PET-OMat-S (machine-learned potential) gives B<sub>7</sub>N<sub>6</sub>P [R3m] an E<sub>f</sub> of -0.9 eV per atom.